Simulation summary

[DFT-r2SCAN] (012) orthorhombic AlNiCu2 surface (Pmma), ISPIN = 1: surface energy per unit area = 1.78 J/m²
[RPBE] (0001) trigonal In3Hg3Ag10 surface (P-3m1) (remark: on (0001), S next to Ag and Hg, H to Hg): RPBE energy of H2S fragments coadsorbed on neighboring sites = 0.97 eV
[DFT-r2SCAN] (10-10) D024 Pd3Th surface: surface energy per unit area = 1.46 J/m²
[r²SCAN+rVV10] (111) orthorhombic SrBa2As4 surface (Fdd2): surface energy per unit area = 0.60 J/m²